First-principles data

r²SCAN predicts that La2Co2AlC (Immm) has a volume of 19.2 Å³/atom.